First-principles data

compound & symmetry & functional & transverse acoustic velocity vT in polycrystalline form [km/s] & Debye temperature ΘD from the average sound velocity [K] \\
\hline
Au5AgPd3Mn2 & Cm & PET-OMat-S (machine-learned potential) & 1.700 & 223.6 \\